First-principles data

Bi₂Sc₂S₃Te₃ (space group Cm)
functional: r2SCAN+rVV10
average electron effective mass: 0.50 m0

α-MoO₃ (space group Pnma), free-standing 2D crystal, 2 layers
functional: r2SCAN+rVV10
average electron effective mass: 0.66 m0

Na₂LaLuO₄ (space group I4̄m2)
functional: DFT-PBE
average electron effective mass: 0.41 m0

Tl2SnCl6 (space group I4/mmm)
functional: DFT (LDA)
average electron effective mass: 0.44 m0

K₂Ag₂TiTe₄ (space group P4₂/mcm)
functional: DFT (LDA)
remark: doubtful
average electron effective mass: 1.35 m0

Sc2TaNbO8 (space group P1)
functional: DFT-PBE
average electron effective mass: 1.66 m0

InAl3O6 (space group R3)
functional: PBEsol+D3(BJ)
average electron effective mass: 0.34 m0

W2SeTe3 (space group C2/m), sheet, 1 layer
functional: DFT-PBEsol
average electron effective mass: 0.39 m0

Sc5InN6 (space group Cmmm)
functional: vdW-DF-cx
average electron effective mass: 0.27 m0

ordered W₀.₅Mo₀.₅Se₂ (space group Pmma), free-standing 2D crystal, 2 layers
functional: optB88-vdW
average electron effective mass: 0.69 m0

YScTaNbO₈ (space group P2)
functional: DFT-PBE
remark: doubtful
average electron effective mass: 2.62 m0

Zn₆Se₃TeS₂ (space group P2)
functional: PBE+D3(BJ)
average electron effective mass: 0.09 m0